At the harmonic transition-state theory on optB88-vdW//rev-vdW-DF2 level, CoCl₂* + SiH₃* -> CoCl* + SiH₃Cl* on Co/Si-terminated CoSi₂ (110) (remark: the same calculation in rev-vdW-DF2 missed its lab check on barriers; further bonds break past the saddle) shows a common logarithm of the rate constant of the forward reaction in s⁻¹ per site, at 200 °C and unit coverages of 2.2, a common logarithm of the rate constant of the forward reaction in s⁻¹ per site, at 300 °C and unit coverages of 4.1, a common logarithm of the rate constant of the forward reaction in s⁻¹ per site, at 400 °C and unit coverages of 5.5 and a log10 of the reverse rate constant in s⁻¹ at 300 °C, per site at unit coverages of 3.4.

According to r2SCAN on HSE06 geometries, the (Ga_Al–Mg_Al) defect complex in corundum (aluminium oxide) (charge 0, spin 1/2, about C1 symmetry, nucleus: Ga with 5 O at 1.84 to 2.08 Å, part of the defect, 2.33 Å from the atom with the most spin) (remark: the isotropic part lacks core polarization; in a test radical the isotropic part was over 25% off the all-electron value) has a gallium-69 contact hyperfine constant of -59.6 MHz and a dipolar hyperfine coupling T(⁶⁹Ga) (A∥ = A_iso + 2T) of 1.61 MHz.

According to r2SCAN+rVV10, Ta(NMe2)5 adsorbed on Ge(100)-(2×1), with one OH and one H on each dimer, and every OH on the same side of the row (adsorbed without dissociation, 0.78/nm²) (remark: at best metastable, as a reacted form is lower in r2SCAN+rVV10) has an adsorbate net charge from Bader analysis of 0.04 e and an adsorption-induced vacuum level shift of -0.21 eV.

According to GGA-PBEsol, the band of the torsion of OH bonded to Si (one mode per cell) at the reacting site before the step O-MoCl4* + BEt3 → O-MoEtCl3* + BEt2Cl (earlier: MoCl5 binds at O-H and loses Cl as HCl) on Q³ α-cristobalite SiO₂(101) surface (4.9 SiOH nm⁻²) (1.6 nm² surface cell) (remark: such values missed their lab check in r2SCAN+rVV10) has a harmonic wavenumber of 552 cm⁻¹.

According to r2SCAN with HSE06 band edges, a Sn_Al center in luzonite Ga₃AlAs₄ (P4̄3m) (atomically ordered alloy, growth limit most favourable to defect formation, tin and aluminum chemical potentials of 0 and -1.1 eV, respectively, measured from the elements) (remark: not checked against measurements) has a charge-state +1 formation energy (EF at the VB maximum) of -0.56 eV, a charge-state -1 formation energy (EF at the VB maximum) of 3.34 eV and a defect formation energy E^f for a mid-gap Fermi level of 0.27 eV.

At the r2SCAN molecular dynamics level, the recoil ejection of Hf from the surface of rearranged form of bare monoclinic HfO2(001), then modified (added HCl: 0.9 per nm²) (θ = 0° kick along the outward normal to Hf, 17.58 eV, anchored by 5 Hf-O and 1 Hf-Cl bonds, 1.97 Å below the highest atom, 1.06 nm² cell, 0 K, single trajectory) (remark: may be off, as the trajectory didn't conserve energy well) shows a change in potential energy ΔU at t = 11.8 fs of 1.56 eV, a change in potential energy ΔU at t = 25.3 fs of 3.61 eV, a change in potential energy ΔU at t = 38.8 fs of 5.08 eV, a change in potential energy ΔU at t = 53.8 fs of 6.53 eV, a change in potential energy ΔU at t = 68.8 fs of 7.93 eV and a change in potential energy ΔU at t = 88.3 fs of 10.06 eV.

According to PBEsol ΔSCF on r2SCAN+rVV10 geometries, an O atom (in a molecule with no bond to the surface; bonded to C and Si) of intact adsorbed SiMe3(OMe) on Ru(0001)-(2×2) with 0.25 ML of O in hcp sites (coverage 0.99 × 10¹⁴ cm⁻²) (remark: not checked against measurements) has a core-level O 1s binding-energy shift (relative to O bonded to C and Si in gaseous SiMe3(OMe), after adding the adsorbate-free surface's work function) of -0.40 eV.

At the r2SCAN+rVV10 on rev-vdW-DF2 geometries level, an ordered monolayer of the carboxylic acid C13H23F3O2 (R-COOH → RCOO* + ½ H2, R = 12,12,12-trifluorododecyl) on pristine NiAl(110) (Γ = 3.46 molecules nm⁻², 2/cell) (remark: this kind of calculation missed its lab check; such changes were mostly too negative) shows a change in work function after coating (Δφ) of -1.08 eV.

According to RPBE on rescaled r2SCAN geometries, a self-supporting film (orientation (112), thickness 0.66 nm) of niobium phosphide (I4₁md) (asymmetric slab of 6 atomic layers, ordered H adlayer of 3.4 atoms/nm² on the Nb-terminated top surface, T = 300 K, transport along [11̄0]) (remark: not checked against measurements) has a ballistic-limit G/W (chemical potential shift Δμ = -0.2 eV) of 1.58 G₀/nm, a ballistic-limit G/W (chemical potential shift Δμ = -0.1 eV) of 1.90 G₀/nm, a ballistic-limit G/W (chemical potential shift Δμ = +0.1 eV) of 3.74 G₀/nm and a ballistic-limit G/W (chemical potential shift Δμ = +0.2 eV) of 3.68 G₀/nm.

According to r2SCAN on HSE06 geometries, the (Sc_Ga–Zn_Ga) defect complex in wurtzite gallium(III) nitride (charge 0, spin 1/2, about Cs symmetry, nucleus: Sc with 4 N at 2.06 Å, part of the defect, 5.05 Å from the atom with the most spin) (remark: transition-metal guests' couplings missed their lab check) has an isotropic ⁴⁵Sc hyperfine coupling constant A_iso of 10.3 MHz and an anisotropic hyperfine constant b of ⁴⁵Sc (A∥ = a + 2b) of 2.52 MHz.

At the r2SCAN molecular dynamics level, one impact of a neutral 75 eV Ar atom on pristine Mo(110) (0° off normal, aimed 0.1 Å from the uppermost Mo, initial line of flight 0.10 Å from top Mo and 1.47 Å from Mo at depth 2.1 Å, T_sub = 0 K, depth w.r.t. the uppermost host atom (+ below, − above)) (remark: one trajectory, not a mean) shows a distance from the impinging particle to its closest neighbor after 22.6 fs of simulation time of 1.76 angstrom, a distance from the impinging particle to its closest neighbor after 30.3 fs of simulation time of 3.12 angstrom, a distance from the impinging particle to its closest neighbor after 37.5 fs of simulation time of 3.47 angstrom, a distance from the impinging particle to its closest neighbor after 44.8 fs of simulation time of 3.90 angstrom and a distance from the impinging particle to its closest neighbor after 52.1 fs of simulation time of 4.36 angstrom.

At the RPBE//rev-vdW-DF2 level, Si₂H₆ adsorbed on the PF₃-precovered Si-terminated Mo₃Si(110) surface (3.7 PF₃/nm²) (supercell area of 1.35 nm²) (remark: the same calculation in rev-vdW-DF2 missed its lab check on clean surfaces; the layer rearranges into a higher form than its reference, and a lower one may exist; an adsorbate has partly split) shows a ΔE_ads relative to the clean surface (positive = weaker adsorption) of 1.10 eV.

At the PBEsol on r2SCAN geometries level, nickel diffusion via vacancies in Ti₂AlC (P6₃/mmc) (substitutional on the Al site, paired with V_Al) (remark: the same calculation in r2SCAN missed its lab check; a lower path may be missing) shows an Ea for diffusion at constant cv of 0.69 eV.

According to PBEsol ΔSCF on r2SCAN geometries, the (Be_Al–Y_Al) defect complex in w-aluminum nitride (charge -1, atom: Y with 5 N at 2.13 to 2.75 Å, part of the defect) (remark: such values missed their lab check, which had only other elements) has an Y 3d binding energy minus that of yttrium substituting for aluminum in charge state 0 of -0.59 eV.

According to r2SCAN+rVV10, the band of the skeletal bend at C bonded to two C, Co and N (the 3rd highest in wavenumber of 3 such; one mode per cell) at the reacting site after the step aniline → NHPh* + H* (aniline dissociates at a bond to H) on pristine Co(0001) (0.8 nm² surface cell) (remark: the product may have lower forms) has an assigned motion's contribution to the vibrational band of 29 %.

According to r2SCAN meta-GGA, diffusion of titanium along the Σ3 (112)[11̄0] symmetrical tilt grain boundary in face-centered cubic aluminum (remark: this method missed its lab check) has a migration energy of the Ti–vacancy pair on Al sites along [11̄0] of 1.19 eV, a migration energy of the Ti–vacancy pair on Al sites along [111̄] of 1.52 eV, a Ti interstitial(cy) migration barrier along [11̄0] of 1.07 eV and a Ti interstitial(cy) migration barrier along [111̄] of 1.30 eV.

At the r2SCAN+rVV10//rev-vdW-DF2 level, the surface reaction Si₃H₈* → SiH₃SiH₂SiH₂* + H* over CoSi(100) (Co/Si termination) at an iPr-amd coverage of 1.3 per nm² (1.56 nm² cell, iPr-amd: N,N'-diisopropylacetamidinate) (remark: the same calculation in rev-vdW-DF2 missed its lab check on clean surfaces' barriers; no saddle, as the path falls straight to the products; the slab's lower magnetic state isn't used) shows a maximum energy along the proposed path relative to the separately adsorbed products of 0.26 eV and an apparent barrier along the proposed path, referenced to the gas-phase reactant of -3.37 eV.

At the ωB97X-D3(BJ) level, gaseous RhH(SiHCl2)(hfac)(CO)2 (hfac: hexafluoroacetylacetonate) shows a magnitude of the dipole moment of 0.51 D.

At the transition-state theory on PBEsol level, a single F adatom on V(110) (remark: the same calculation in r2SCAN+rVV10 missed its lab check on barriers) shows a single-path hopping rate in the most favourable direction at 25 °C of 9.5e+08 s⁻¹, a single-path hopping rate in the most favourable direction at 100 °C of 5.2e+09 s⁻¹, a single-path hopping rate in the most favourable direction at 250 °C of 3.7e+10 s⁻¹ and a single-path hopping rate in the most favourable direction at 400 °C of 1.1e+11 s⁻¹.

At the PBE0-D3(BJ)//ωB97X-D3(BJ) level, the gas-phase dissociative electron attachment e⁻ + NbCl4(NEtMe) → NbCl3(NEtMe) + Cl⁻ (remark: not checked against measurements) shows a thermodynamic threshold (T = 0 K) of -0.49 eV.

At the DFT-LDA level, polar orthorhombic (Pca21) Hf₀.₅Zr₀.₅O₂ with La on 6.25% of the cation sites and W on 3.12% of the cation sites (zero stress, one Zr₁₅Hf₁₄La₂WO₆₄ SQS supercell, coherent switching path through the t-phase) (remark: not checked against measurements) shows a ferroelectric switching barrier of 50.9 meV per formula unit, an energy difference between the reversed and initial states at fixed dopant positions of -9.6 meV per formula unit and a ferroelectric polarization Ps along c, half of the total reversal 2P_s of 53.7 μC/cm2.

At the r2SCAN+rVV10 level, a Clᵢ center in cristobalite-like germanium diselenide (I4̄2d) (remark: this charge state isn't settled) shows a chlorine Bader net charge at a total defect charge of -3 of -0.65 e.

According to ωB97X-D3(BJ), gaseous NbCl5(SMe2) (name: pentachloro(dimethyl sulfide)niobium) has a vibrational zero-point energy of 2.336 eV.

According to ωB97M-V//ωB97X-D3(BJ), the gas-phase dissociative ionization e⁻ + VH(OEt)3 → VH(OEt)2 + OEt⁺ (rearranged) + 2 e⁻ (remark: not checked against measurements) has a thermodynamic threshold (T = 0 K) of 9.47 eV.